- hexagonal H1 Hf2 Ir3 Zr3 (P63/mcm): PBEsol, at 300 K with vibrations volume at 300 K with vibrations by PBEsol 16.92 Å³ per atom
- NbSiP (P4/nmm): PBEsol, at 300 K with vibrations volume at 300 K with vibrations by PBEsol 14.97 Å³ per atom